1. InAu2AgSb2 [P-4m2]: r2SCAN formation enthalpy -0.06 eV/atom
2. YGe3 [I4/mmm]: AM05 (remark: doubtful: it includes the strain energy of another functional's geometry) formation enthalpy -0.46 eV/atom
3. Sc2Bi2Sb2S9 [Cm]: optB88-vdW (remark: doubtful: it includes the strain energy of another functional's geometry) formation enthalpy -1.11 eV/atom
4. Ni2CoAg [Imm2]: PBEsol formation enthalpy 0.29 eV/atom
5. Mo2HfSe2Te4 [P3m1]: rVV10 formation enthalpy -0.47 eV/atom
6. Zr3S2Se2Te2 [P3m1], P3m1 chemical order, 18% hetero-pairs: PET-OMat-S (machine-learned potential) (remark: doubtful: it includes the strain energy of another functional's geometry) formation enthalpy -1.11 eV/atom
7. Au8Bi2Sb [C2/m]: r2SCAN formation enthalpy 0.07 eV/atom
8. Ga2B2N3Sb [R3m]: PET-MAD-S 1.6 (machine-learned potential) (remark: doubtful: it includes the strain energy of another functional's geometry) formation enthalpy -0.33 eV/atom
9. BaSr3Au4Sn4 [C2/m]: r2SCAN formation enthalpy -0.76 eV/atom
10. SnAlNb6 [Pm-3]: mBEEF formation enthalpy -0.23 eV/atom
11. NbMoSi3C5 [R3m]: SCAN+rVV10 (remark: doubtful: it includes the strain energy of another functional's geometry) formation enthalpy 0.10 eV/atom
12. AgRh2Ge [Pm-3m]: SCAN+rVV10 (remark: doubtful: it includes the strain energy of another functional's geometry) formation enthalpy -0.23 eV/atom